DFT results

## Au2CdSiS4 (Pmn21)
r²SCAN results
electron effective mass: 0.59 m_0

## Rb4AuHCl2 (P2/m)
r²SCAN results
remark: doubtful
electron effective mass: 0.49 m_0

## Na2Li2Zn2SeS3 (Cm)
r²SCAN results
electron effective mass: 0.22 m_0

## Ca2PdO4 (Cmmm)
HSE results
electron effective mass: 1.24 m_0

## KRbAsOF5 (Imm2)
r²SCAN results
electron effective mass: 0.80 m_0

## Ga2Al2As3Sb (Cmm2)
GGA-PBEsol results
electron effective mass: 0.06 m_0

## Ge3SSe2 (C2/c)
BEEF-vdW results
remark: doubtful: the gap is so narrow that the bands may be inverted
electron effective mass: 0.12 m_0

## Pb2Mg2S3Se (R-3m)
LDA results
remark: doubtful: the cell isn't fully relaxed
electron effective mass: 0.32 m_0

## Ga5Sb3Te3 (Pmm2)
r²SCAN results
electron effective mass: 0.16 m_0

## K2CuAuO4 (Amm2)
GGA-PBEsol results
electron effective mass: 1.39 m_0

## AgMg2AlO4 (I-42m)
r2SCAN+rVV10 results
electron effective mass: 0.35 m_0

## Cd2InPN4 (Pmn21)
WC results
remark: doubtful: the gap is so narrow that the bands may be inverted
electron effective mass: 0.18 m_0

## Cu2GaBS4 (I-42m)
GGA-PBEsol results
remark: doubtful
electron effective mass: 0.22 m_0

## Rb3K2AgO2Te (P-4m2)
HSE results
electron effective mass: 0.56 m_0

## ZnGeSe2 (R3m)
r2SCAN+rVV10 results
remark: doubtful
electron effective mass: 0.28 m_0

## Pb4S3Se (I4/mmm)
r²SCAN results
electron effective mass: 0.18 m_0

## Mg3CdHg2Te6 (C2/m)
GGA-PBEsol results
electron effective mass: 0.13 m_0

## MgHg4S3Te2 (I-4m2)
r²SCAN results
remark: doubtful: the gap is so narrow that the bands may be inverted
electron effective mass: 0.03 m_0

## PbGe3O8 (Cmmm)
GGA-PBEsol results
remark: doubtful: the gap is so narrow that the bands may be inverted
electron effective mass: 0.14 m_0

## CsBeAs (C2/m)
LDA results
remark: doubtful
electron effective mass: 0.33 m_0

## Pt3S5O (R3)
r2SCAN+D3(BJ) results
remark: doubtful
electron effective mass: 0.40 m_0

## vacancy-ordered double perovskite cesium zirconium bromide
r²SCAN results
remark: doubtful
electron effective mass: 1.79 m_0

## Ge7SSe5Te (R3m)
GGA-PBEsol results
electron effective mass: 0.13 m_0

## SrGeP2 (I-42d)
r²SCAN results
electron effective mass: 0.39 m_0